Calculated properties

[r²SCAN+rVV10] Fm-3m ScAs(100) on F-43m ZnSe(110): shortest interatomic distance across the interface = 2.54 Å, interface dipole = -0.70 eV
[r²SCAN+rVV10] fcc Rh(100)/tetragonal Ba3In2O6(001) interface: shortest interatomic distance across the interface = 2.14 Å, interface dipole = 2.41 eV